Compound & Space group & System & Functional & Remark & Result & measured \\
\hline
GaAlSeO$_6$ & P-42$_1$m & - & PBE & - & lowest ω$_{opt}$(Γ) (< 0 if imaginary) 127.1 cm-1 & - \\
Fe$_2$CoNi & Cmmm & - & TPSS & doubtful: it includes the strain energy of another functional's geometry & heat of formation 0.00 eV/atom & - \\
TaNb$_3$Co$_8$ & R3m & +1% isotropic strain within the (0001) plane & PBE & - & average DOS within approximately ±0.4 eV of the Fermi level 1.575 states/eV per atom; near-E$_F$ spin polarization -6.72 %; highest spin moment of any atom 0.339 μB; strain energy E$_s$ 3.211 meV per atom; mean in-plane stress (negative in compression) 4.325 GPa & - \\
RuSi$_2$ & Fm-3m & - & PBEsol & - & atomic volume 14.8 A^3/atom & - \\
TaNbCo4 & F-43m & - & PBE & - & heat of formation -0.19 eV/atom & - \\
GaAlNSb & Pmc21 & - & PET-OMat-S (machine-learned potential) & - & Voigt–Reuss–Hill shear modulus 26.65 GPa; aggregate Young's modulus Y (VRH) 71.65 GPa; ν$_{VRH}$ 0.344; longitudinal sound velocity v$_l$ (polycrystalline) 4.654 km/s; aggregate shear-wave velocity V$_S$ 2.269 km/s; Debye temperature (elastic) 286.2 K & - \\
MgCaO$_2$ & P3m1 & - & PBEsol & - & atomic volume 14.6 A^3/atom & - \\
SiSn & Fmmm & - & PET-OMat-S (machine-learned potential) & - & lowest ω$_{opt}$(Γ) (< 0 if imaginary) 75.06 cm-1 & - \\
RbAlO$_2$ & Fd-3m & - & PBE & - & CBM effective mass 0.39 m0 & - \\
MgBi$_2$TiO$_6$ & R3 & +1.6% isotropic strain within the (0001) plane & LDA & - & CBM effective mass 0.90 m0 & - \\
TaGe2Sb & R3m & - & PET-OMat-S (machine-learned potential) & doubtful: it relaxed to a cell whose proportions differ from the given one's by over 8% & heat of formation 0.20 eV/atom & - \\
wurtzite CuI & - & - & SevenNet-l3i5 (machine-learned potential) & - & Voigt–Reuss–Hill shear modulus 13.66 GPa; aggregate Young's modulus Y (VRH) 36.88 GPa; elastic tensor component C$_{11}$ 58.88 GPa; elastic tensor component C$_{12}$ 34.13 GPa; elastic tensor component C$_{13}$ 28.05 GPa; elastic tensor component C$_{33}$ 71.23 GPa & - \\
EuCa$_9$Zn$_5$As$_{10}$ & Cm & - & PBE+U & - & atomic volume 24.0 A^3/atom & - \\
ZrTiSe4 & P-4m2 & - & PBEsol & - & average DOS within approximately ±0.2 eV of the Fermi level 0.130 states/eV per atom & - \\
Ca$_3$PCl$_3$ perovskite & - & - & r2SCAN & - & CBM effective mass 0.46 m0 & - \\
HfSnCl$_8$ & P2 & - & PBE & doubtful & harmonic mean of the directional hole effective masses 2.435 m0 & - \\
NiIn$_2$O$_4$ & Fd-3m & - & PET-OMat-S (machine-learned potential) & - & atomic volume 13.2 A^3/atom & - \\
rocksalt CdTe & Fm-3m & - & LDA & - & elastic tensor component C$_{44}$ 17.71 GPa; ν$_{VRH}$ 0.329; longitudinal sound velocity v$_l$ (polycrystalline) 3.594 km/s; aggregate shear-wave velocity V$_S$ 1.815 km/s; Debye temperature (elastic) 204.7 K & CdTe (F-43m): longitudinal speed of sound 3.08 km/s, Debye temperature 160 K (calorimetric, limit T to 0 K); CdTe (zincblende, F-43m): Poisson's ratio 0.41, transverse speed of sound 1.7 km/s (300 K) \\
InVCSn & P3m1 & external pressure of 0.5 GPa & MACE-MPA-0 (machine-learned potential) & - & atomic volume 19.6 A^3/atom & - \\
monoclinic RbTaO$_3$ & - & +2.4% uniaxial deformation along [010] & PBEsol & doubtful & harmonic mean of the directional hole effective masses 5.259 m0 & - \\
Y$_4$As$_2$O$_3$ & P-6m2 & - & r2SCAN & - & atomic volume 19.1 A^3/atom & - \\
CoPdB & Ima2 & - & PBE & - & net spin moment 0.27 μB per atom & - \\
Ti4MoN5 & R-3m & +3% uniaxial strain along [0001] & PBEsol & - & mean transverse strain ε$_{trans}$ -0.876 % & - \\
Mg$_2$Cd$_3$Te$_5$ & R3m & -1% uniaxial deformation along [0001] & PET-MAD-S 1.6 (machine-learned potential) & - & atomic volume 34.5 A^3/atom & - \\
YScAlN$_3$ & P3m1 & +0.5% isotropic strain within the (0001) plane & GW (G₀W₀@PBE) & - & calculated lowest direct bandgap 2.323 eV & - \\
NbSiC$_2$ & P6$_3$mc & - & PBE & - & total density of states (TDOS) at E$_F$ 0.414 states/eV per atom & - \\
RhCo & R-3m & - & PBE & doubtful: it includes the strain energy of another functional's geometry & structural energy difference relative to the Pm form 6.34 meV per atom & - \\
Al$_7$Ge$_2$Si$_7$ & P3m1 & - & LDA & doubtful: it includes the strain energy of another functional's geometry & heat of formation 0.28 eV/atom & - \\
Al$_3$B$_5$N$_8$ & Pm & - & PBE+D3(BJ) & - & atomic volume 9.7 A^3/atom & - \\
Al$_3$NAsSb & P3m1 & - & PET-MAD-S 1.6 (machine-learned potential) & - & lowest ω$_{opt}$(Γ) (< 0 if imaginary) 34.82 cm-1 & - \\
As$_2$Te$_3$ & - & freestanding sheet & PBEsol & - & calculated lowest direct bandgap 0.969 eV & - \\
CsCl-type LiBr & - & - & LDA & - & heat of formation -1.55 eV/atom & LiBr (Fm-3m): formation enthalpy -83.7 kcal/mol, or -1.81 eV/atom (single crystal, 298 K) \\